ScVFe2 (P4/mmm) by DFT (r2SCAN) → lattice constant a 2.933 Å, lattice constant c 6.084 Å, density 6.584 g/cm³, mean distance to the nearest neighbour 2.522 Å, shortest distance between two atoms 2.467 Å
CdSbO₃ (No. 146) by HSEsol → calculated widest gap near the Fermi level 2.147 eV, calculated gap between filled and empty levels 2.147 eV